Calculated properties

formula, symmetry, case, expt., method, remark, result
Co4Ni4Ge3Si5, "Pm, #6", -, -, RPBE, -, "near-Fermi-level density of states (DOS, window half-width ≈ 0.4 eV) 0.383 states/eV per atom"
Co4GaGe3, "Pmc21, #26", at 4.5 GPa, -, GGA-PBE, -, "near-Fermi-level density of states (DOS, window half-width ≈ 0.4 eV) 0.801 states/eV per atom"
HfZrTa2S8, P2/m, "-3% uniaxial strain along [010], other dimensions held", -, GGA-PBE, -, "near-Fermi-level density of states (DOS, window half-width ≈ 0.4 eV) 0.322 states/eV per atom"
Ta2WAl9, "Fmmm, #69", -, -, r²SCAN, -, "near-Fermi-level density of states (DOS, window half-width ≈ 0.4 eV) 0.258 states/eV per atom"
GeSi5C5Sn, "P3m1, #156", -0.5% biaxial strain in the (0001) plane, -, revTPSS, -, "near-Fermi-level density of states (DOS, window half-width ≈ 0.4 eV) 0.127 states/eV per atom"
Pd4PbSi, "Pmmn, #59", on the lattice of Pd4GeSi, -, GGA-PBE, -, "near-Fermi-level density of states (DOS, window half-width ≈ 0.4 eV) 0.416 states/eV per atom"
Zr2TiN3, "P21/m, #11", "+2% biaxial strain in the (010) plane, other dimensions held", -, GGA-PBEsol, -, "near-Fermi-level density of states (DOS, window half-width ≈ 0.4 eV) 0.381 states/eV per atom; elastic strain energy 16.33 meV per atom; mean in-plane stress σ_∥ (positive = tensile) 11.52 GPa"
IrRh2Co9, P-62m, "+2.25% biaxial strain in the (0001) plane, other dimensions held", -, GGA-PBE, "doubtful: the average over energy may be far from the value at the Fermi level itself, and can even change the other way", "near-Fermi-level density of states (DOS, window half-width ≈ 0.4 eV) 1.171 states/eV per atom"
MnPt, "P4/mmm, #123", +1% biaxial strain in the (001) plane, "unstrained MnPt (P4/mmm): ordered moment 4.3 μB (for Mn, neutron diffraction)", GGA-PBEsol, "doubtful: the run may have ended in a false, metastable or unconverged electronic or spin state", "near-Fermi-level density of states (DOS, window half-width ≈ 0.4 eV) 0.571 states/eV per atom; frequency of the highest optical mode at Γ in the computed cell 233.9 cm⁻¹; largest local magnetic moment (spin contribution) 3.486 μB; elastic strain energy 1.759 meV per atom; mean in-plane stress σ_∥ (positive = tensile) 2.217 GPa"
CoNi5O6, "P-3m1, #164", -1.2% biaxial strain in the (0001) plane, -, AM05, -, "near-Fermi-level density of states (DOS, window half-width ≈ 0.4 eV) 0.409 states/eV per atom; spin polarisation near the Fermi level -36.53 %; largest local magnetic moment (spin contribution) 2.283 μB; elastic strain energy 1.724 meV per atom; mean in-plane stress σ_∥ (positive = tensile) -2.596 GPa"
ZrTaSe2Te2, Cm, -, -, GGA-PBE, -, "near-Fermi-level density of states (DOS, window half-width ≈ 0.4 eV) 0.508 states/eV per atom"
TaMo3S8, "P-6m2, #187", +1.5% biaxial strain in the (0001) plane, -, DFT-LDA, -, "near-Fermi-level density of states (DOS, window half-width ≈ 0.4 eV) 0.179 states/eV per atom"